Simulation summary

compound; space group; system; functional; remark; result
HfO6V2(110) slab; C2/m; 12.9 Å thin film; PBEsol; -; ionization energy 4.70 eV
Ag3Cu7; P4/mmm; (110) surface, 8.0 Å film; HSE06; doubtful: it includes the strain energy of another functional's geometry; surface energy σ 1.10 J/m2